DFT results

1. Mg4 N4 Ti1 in P1̄, #2: the RPA on the volume (on r2SCAN's orbitals) V_0 (RPA) 11.92 Å³/atom
2. RbIn4 in I4/mmm: the RPA on the volume (on r2SCAN's orbitals) V_0 (RPA) 30.32 Å³/atom
3. Ag1 La1 Mg1 in P6̄2m, #189: the RPA on the volume (on r2SCAN's orbitals) V_0 (RPA) 25.64 Å³/atom
4. Ag2 Ba1 Si1 Te4 in I222, #23: the RPA on the volume (on r2SCAN's orbitals) V_0 (RPA) 31.89 Å³/atom